Task: estimate the r2SCAN on r2SCAN+rVV10 geometries result for a surface Mo atom (bonded to H, O and 10 Mo; 1.2 Å below the adsorbate-free surface's top heavy atom) beside reacted H2S (split into SH (on Mo) and H (on Mo)) on Mo(110), with half a layer of O in threefold hollows (2×1) (coverage 0.89 per nm²) (remark: other products may be lower).
Answer: Bader charge of Mo (ground state) 0.47 e and Bader charge of Mo (with the core hole, counting its charge) 0.02 e